Simulation summary

r2SCAN+rVV10 on rescaled rev-vdW-DF2 geometries run on F substituting for one Zr atom at a depth of 4.6 Å in Si-terminated ZrSi2(021), axes c < a < b, F relaxes off the site (remark: the same calculation in rev-vdW-DF2 missed its lab check on pure metals) finished: substitution energy (F taken from gaseous HF minus ½ H2, Zr returned to solid Zr) = 4.82 eV
RPBE//rev-vdW-DF2 run on surface reaction MoO2Cl2(ads) + SiI3(ads) → MoO2Cl(ads) + SiClI3(ads) on Si-terminated Mo3Si(110) (remark: this method puts whole depositions too far uphill) finished: reaction energy (each species adsorbed separately) = -0.26 eV
rev-vdW-DF2 run on one O-for-Si substitution 3.1 Å deep in C54-type TiSi2(111) with Si termination, O relaxes to an off-site position, axes chosen so that a < b < c (remark: the clean surface is partly reconstructed) finished: height of O above the clean surface's top atoms = -1.80 Å, displacement of O from the lattice site = 1.35 Å, distance from O to the nearest Si = 1.83 Å, distance from O to the nearest Ti = 1.93 Å, Bader charge of O = -1.41 e, largest displacement of a host atom = 0.50 Å
r2SCAN run on Cu (copper) in Fm-3m, La on Cu's site at the extrinsic stacking fault on (111) (remark: this method missed its lab check) finished: change in the fault energy per 1% of sites (estimated for a dilute random solution) = -9.5 mJ/m²
r2SCAN-D4//ωB97X-D3(BJ) run on gaseous Mo(EtCp)2H, name: bis(ethylcyclopentadienyl)hydridomolybdenum (remark: not checked against measurements) finished: vertical ionization energy = 5.94 eV, vertical electron affinity = 0.46 eV, adiabatic electron affinity = 0.66 eV, anion vertical detachment energy = 0.72 eV
optB88-vdW//r2SCAN+rVV10 run on clean p(2×2)-reconstructed Ge(100) surface with asymmetric dimers, reaction SiH3Me → SiH2Me* + H* (SiH3Me = methylsilane), slab cell with a surface area of 1.28 nm² (remark: r2SCAN+rVV10 missed its lab check on barriers; a lower path may exist) finished: activation barrier (from the adsorbed state) = 0.78 eV, transition-state energy (relative to the separated reactants) = 0.30 eV
ωB97M-V//ωB97X-D3(BJ) run on the gas-phase dissociative ionization e⁻ + HfOCl → HfCl⁺ + O + 2 e⁻ (remark: not checked against measurements; spin-contaminated) finished: thermochemical threshold energy at 0 K = 14.29 eV
optB88-vdW//rev-vdW-DF2 run on reaction of MoO2I2 gas with 3 H2 gas to form solid molybdenum, 2 H2O(g) and 2 HI(g) (remark: this method missed its lab check, putting depositions too far uphill) finished: electronic reaction energy = 0.91 eV, reaction free energy with each gas at 1 bar (200 °C) = 1.07 eV, reaction free energy with each gas at 1 bar (300 °C) = 1.04 eV, reaction free energy with each gas at 1 bar (400 °C) = 1.01 eV